| compound | symmetry | theory | ΔE_f [eV per atom] |
|---|---|---|---|
| Al3NiRu4NbTi | Amm2 | DFT-PBEsol | -0.60 |